## aminated (001) surface of monoclinic HfO<sub>2</sub>, bearing bridging NH<sub>2</sub> and OH at 3.8 and 3.8 nm⁻², respectively, after adsorbing 5.7 HCl per nm², 1.05 nm² slab cell
r²SCAN+rVV10 results
remark: a rebuilt layer, which a real surface needn't reach; from a provisional projection; the starting surface has a lower form
mean ICOHP of the intact back bonds to N, O before the modification (surface Hf bonded to 1 Cl of the added atoms): -4.66 eV
mean ICOHP of the intact back bonds to N, O after the modification (surface Hf bonded to 1 Cl of the added atoms): -4.65 eV